First-principles data

## NH₃ adlayer on Al-terminated D0₂₃ ZrAl₃(110), 1.47 nm² cell
harmonic free energies on rev-vdW-DF2 results
remark: not checked against measurements; rough, and ignores reactions
equilibrium coverage (200 °C, under 10 Pa of NH3): 0.0 per nm²
equilibrium coverage (300 °C, under 10 Pa of NH3): 0.0 per nm²
equilibrium coverage (400 °C, under 10 Pa of NH3): 0.0 per nm²